First-principles data

When nitrogen-site oxygen (site 1 of 3) in Hf₄ScN₅ (space group C2/m, no. 12) (1 in every 15 substituted) is calculated with r²SCAN+D3(BJ)-ATM, the substitutional energy is -0.83 eV. When La substituting for Ba in Ba2WInO6 (space group Fm-3m) (1 in 8) is calculated with HSE06 (remark: doubtful: it includes the strain energy of another functional's geometry), the substitutional energy is 0.59 eV. When tellurium-site iodine (next to 3 In, 2 Pb and 1 Th) in PbIn₂ThTe₄ (space group P2/m, no. 10) (1 in every 16 substituted) is calculated with PBEsol (remark: doubtful), the substitutional energy is -0.04 eV. When zinc-site gallium in SnZnAsSb (space group Cc, no. 9) (1 in every 8 substituted) is calculated with HSE06 (remark: doubtful: it includes the strain energy of another functional's geometry), the substitutional energy is 0.67 eV. We ran PBEsol on B substituting for Be in Be2Ge2P3As (space group C2) (1 in 8) (remark: doubtful) and found that its substitutional energy is 1.18 eV. We ran HSE06 on Ce substituting for Th in CaLa2ThN4 (space group I4/mmm) (1 in 4) (remark: doubtful: it includes the strain energy of another functional's geometry) and found that its substitutional energy is 0.28 eV. We ran HSE06 on Br substituting for B in Nb3B2 (space group P4/mbm) (1 in 12) and found that its substitutional energy is 4.43 eV. We ran PET-OMat-S (machine-learned potential) on W substituting for Ti in TiFe3C (space group Pm-3m) (1 in 8) and found that its substitutional energy is 1.28 eV. We ran r2SCAN on ruthenium-site tungsten in Ru₂ZrBa₃O₉ (space group P6₃/mmc, no. 194) (1 in every 4 substituted) (remark: doubtful) and found that its substitutional energy is -4.46 eV. We ran PBEsol on platinum-site silver in Sn₄PdPt (space group P4/mmm, no. 123) (1 in every 4 substituted) and found that its substitutional energy is 1.51 eV. We ran r²SCAN+D3(BJ) on Nb substituting for Cu in CuBC4N4 (space group P-43m) (1 in 4) and found that its substitutional energy is 1.24 eV. We ran r²SCAN+SOC on calcium-site hafnium in Ag₁₆Ca₆N (space group Im-3m, no. 229) (1 in every 12 substituted) (remark: doubtful: it includes the strain energy of another functional's geometry) and found that its substitutional energy is 1.13 eV. We ran PET-OMat-S (machine-learned potential) on phosphorus-site arsenic in wurtzite-derived Zn₂PN₃ (1 in every 6 substituted) and found that its substitutional energy is 2.77 eV. We ran N12 on H substituting for O in AuOCl (space group R-3) (1 in 12) (remark: doubtful: it includes the strain energy of another functional's geometry) and found that its substitutional energy is 1.26 eV. When Cu substituting for V in VIr3 (space group Pm-3m) (1 in 8) is calculated with MACE-MPA-0 (machine-learned potential), the substitutional energy is 2.16 eV. When Na substituting for Si (site 2 of 2) in Pd2Si (space group P31m) (1 in 9) is calculated with PET-OMAD-S (machine-learned potential), the substitutional energy is 2.03 eV. When S substituting for I in a sheet of CaTlTeI (1 in 9) is calculated with r2SCAN, the substitutional energy is 1.80 eV. We ran MACE-MPA-0 (machine-learned potential) on Zr substituting for V (12-fold site) in V5Se4 (space group I4/m) (1 in 15) and found that its substitutional energy is 0.27 eV. We ran PBEsol on oxygen-site sulfur (site 4 of 7) in ZrNa₂Ge₂O₇ (space group P-1, no. 2) (1 in every 14 substituted) and found that its substitutional energy is 2.54 eV. We ran r²SCAN+D3(BJ)+SOC on Cd substituting for Sb in LaAuSb (space group P63/mmc) (1 in 12) (remark: doubtful: it includes the strain energy of another functional's geometry) and found that its substitutional energy is 1.73 eV. When silicon-site antimony (site 3 of 5) in Ge₃Si₅ (space group P2/m, no. 10) (1 in every 20 substituted) is calculated with optB88-vdW (remark: doubtful: it includes the strain energy of another functional's geometry), the substitutional energy is 0.99 eV. We ran r²SCAN+D3(BJ)-ATM on tellurium-site phosphorus (4-fold site) in Nb₃Sb₂Te₅ (space group I-43m, no. 217) (1 in every 20 substituted) and found that its substitutional energy is 1.36 eV. We ran PET-MAD-S 1.6 (machine-learned potential) on niobium-site hafnium in MoW₆Nb (space group Cmmm, no. 65) (1 in every 4 substituted) and found that its substitutional energy is 0.01 eV. When carbon-site phosphorus (next to 4 Si) in WSi₂C₃ (space group P3m1, no. 156) (1 in every 12 substituted) is calculated with BEEF-vdW (remark: doubtful: it includes the strain energy of another functional's geometry), the substitutional energy is 1.06 eV.